DFT results

NbPd₉Al₂ (P4/mmm) / r2SCAN (remark: metallic, and in good metals electrons carry most of the heat) / ratio of bulk to shear moduli (K/G) 2.55 / longitudinal elastic wave velocity (v_l) 5.28 km s⁻¹ / S-wave velocity V_S 2.68 km s⁻¹ / average sound velocity 3.00 km s⁻¹ / θ_Debye 365 K / minimum lattice contribution to the thermal conductivity 0.98 W/(m K)
La₃Cu₃As₄ (I-43d) / r2SCAN / ratio of bulk to shear moduli (K/G) 1.78 / longitudinal elastic wave velocity (v_l) 4.51 km s⁻¹ / S-wave velocity V_S 2.56 km s⁻¹ / average sound velocity 2.84 km s⁻¹ / θ_Debye 307 K / minimum lattice contribution to the thermal conductivity 0.70 W/(m K)